First-principles data

a free-standing (001) film of 6 cation layers cut from monoclinic (P21/c) ZrO2, with 1 HF taken up on each face per 27 Å² cell by r2SCAN+rVV10 (remark: not checked against measurements; sensitive to the arrangement of H) -> magnitude of the difference between its faces' vacuum levels 0.00 eV, change in ionisation energy from the bare film (from the bulk band edge, mean of both faces) 0.18 eV